{"formula": "a-InGaZnO4 (low density, 5.53 g/cc)", "case": "O atom (bonded to 1 In, 1 Ga and 2 Zn; 3.91 Å from the defect) at an O vacancy (charge +2; the missing O was bonded to 3 Ga and 1 Zn; nearest metals Ga at 2.1 Å, Zn at 2.3 Å, Ga at 2.4 Å, Ga at 2.4 Å and Ga at 3.1 Å)", "xc": "HSE06 on r2SCAN geometries", "remark": "such values missed their lab check; a learned potential made the glass", "C_Q(¹⁷O) [MHz]": -2.11}